At the the Boltzmann equation for a metal (r²SCAN, scaled by Ziman's formula, with PBEsol's spin-orbit correction) level, LiAg$_4$Au$_4$ (I4/mmm, #139) (spin-orbit: if heavy) shows an electron-phonon resistivity at 77 K in the Ziman approximation of 1.14 μΩ cm.

According to r2SCAN, Rh$_{13}$Al$_2$ (P$\bar{1}$, #2) has an avg. imaginary dielectric constant from band-to-band transitions (800–2500 nm) of 119.8, a volume-normalized absorption cross-section of a small spherical particle in water, averaged over λ = 700–1350 nm of 1.6 μm² per μm³ and a volume-normalized absorption cross-section of a small spherical particle in water, averaged over λ = 400–700 nm of 8.4 μm² per μm³.

According to r2SCAN, Zr$_2$MnNiPt$_2$Sb$_3$ (Imm2, #44) has a formation energy of -0.8 eV per atom.

According to DD-r²SCANH, Na$_2$(N$_3$)Cl (R$\bar{3}$m, #166) has a calculated band gap E$_g$ of 8.0 eV.

According to r²SCAN+rVV10, Rb$_5$SnP$_3$ (P2$_1$/c, #14) has a volume of 33 Å^3/atom.

At the r2SCAN level, Mo$_{10}$Re$_3$Al (P4/mmm, #123) shows a ρλ of 13.7 10⁻¹⁶ Ω m², a minimum ρλ over the transport axes of 11.0 10⁻¹⁶ Ω m², a resistivity scaling figure of merit ρ$_0$ × λ (worst axis) of 27.5 10⁻¹⁶ Ω m² and a net transport spin polarization along the majority-spin direction of 0.00 %.

At the r²SCAN+rVV10 level, HgIn$_6$Te$_4$ (P$\bar{1}$, #2) shows a mass per unit volume of 6.95 g/cm^3, a formation energy with respect to competing phases of 98 meV/atom, a cohesion energy of 2.65 eV per atom and a total density of states (TDOS) at E$_F$ of 0.31 per eV per atom.

At the r2SCAN level, LaNdRhIrO$_6$ (R3, #146) shows a G of 64 GPa and a Young modulus of 173 GPa.

At the r2SCAN level, a Cu$_2$GaBS$_4$(121) slab (I$\bar{4}$, #82) (remark: may be polar) shows a specific surface energy of 0.7 J/m^2.

According to HSE06, ZnTaWN$_3$ (P6$_3$mc, #186) (remark: without spin-orbit coupling) has a calculated band gap E$_g$ of 0.0 eV.

According to HSE06+D3, PtSn$_3$S$_8$ (P4$_3$32, #212) has a net magnetization of 0.0 μB/atom.

According to r2SCAN, CsPt$_2$As$_3$ (R$\bar{3}$m, #166) has a formation energy of -0.4 eV per atom.

At the r2SCAN level, rutile TaO2 (P42/mnm) shows a width of the transparency window above the lowest plasmon of 0.93 eV, a bandwidth of hyperbolic dispersion of 1.95 eV, a CIELAB chroma C*$_{ab}$ of 1, a color coordinate L* of 67, a redness (a*) of 0.00 and a b* value of 1.

According to r2SCAN, MAX-phase Hf$_2$AlC has an intrinsic resistivity at 300 K of 16 μΩ cm.

At the a photodiode's simulation (drift-diffusion, with HSE06's gap and AMSET on r²SCAN's bands) level, MgGa$_2$SnAs$_4$ (I$\bar{4}$, #82) (wavelength: 1000, thickness: 2500, diameter: 30, bias: 5, gap: HSE06, bands: semilocal) shows a photodiode cut-off frequency of 31.12 GHz, a photodiode quantum efficiency (QE) at 1000 nm of 100 %, a bandwidth-efficiency product of 31.07 GHz and a saturation photocurrent density of 3828.4 A/cm².

According to Boltzmann equation in PET-MAD, on a structure that the potential relaxed and DFT didn't, BeSi$_2$O$_5$ (Ccc2, #37) (temperature: 300) has a κ$_C$/(κ$_P$ + κ$_C$) at 300 K (phonon BTE, ML potential) of 7.41 %, a four-phonon scattering rate normalized to the total rate for heat-carrying phonons at 300 K (BTE with MLP force constants) of 15.5 %, a thermal-conductivity-weighted median phonon mean free path at 300 K from the BTE with a machine-learning interatomic potential of 25.7 nm, a lattice thermal conductivity κ$_a$ at 300 K (Boltzmann transport, ML potential) of 7.89 W/m·K, a bb component of the lattice thermal conductivity tensor at 300 K (BTE with MLIP force constants) of 7.05 W/m·K and a c-axis phonon thermal conductivity κ$_{ph}$ at T = 300 K (Boltzmann transport equation, MLFF) of 9.42 W/m·K.